Computed values

Calculations on the reaction S-S + NH3 → S-NH2 + H-S of one molecule with one S-S bond in GeS2 with an amorphous structure (at one 2.05 Å bond picked for a low transition state and for a low product, with the attacked S bonded to 1 S and 1 Ge, and the leaving S to 1 S and 1 Ge at an angle of 104° to the bond, with the molecule beside it, before it reacts) with r²SCAN+rVV10 (remark: a learned potential made the glass; other bonds change too) yield a partial charge of the attacked sulfur from Bader analysis of -0.33 e, a Bader effective charge of the departing S atom of -0.34 e, a q_Bader(N of the molecule) of -1.31 e and a transferred-H Bader charge of 0.48 e.